Simulation summary

Ba2 Hf1 O6 Zr1 (space group P4/mmm), (001) biaxial strain, ε = -1.6% / DD-RSH-CAM / calculated smallest direct gap: 5.982 eV
Pb1 Se1 Sn1 Te1 (space group Pmn2_1) / r2SCAN+rVV10 / lowest optical phonon at the zone centre (negative if imaginary): 21.80 cm⁻¹
Ba1 Nb1 O6 Ta1 (space group Cm) / r2SCAN / mean electron mass: 1.32 electron masses
Fe2NiGa inverse Heusler alloy / HSE06 / density of states within about 0.2 eV of the Fermi level: 0.574 states/eV per atom / spin polarisation near the Fermi level: -55.37 % / largest spin moment on one atom: 3.157 μB
Ag2 Pd1 Y3 (space group P4/mmm) / r2SCAN / volume: 23 Å³ per atom
Ca2 Ga2 Sr1 Zn2 (space group R-3m) / HSE06 / calculated band gap: 0.0 eV
Ag1 Au1 In1 Ni1 (space group F222) / HSE06 / volume: 16 Å³ per atom
Lu1 S4 Sb1 (space group C2/c) / PBEsol (remark: doubtful: it relaxed to a cell whose proportions differ from the given one's by over 8%) / elastic Debye temperature: 232.4 K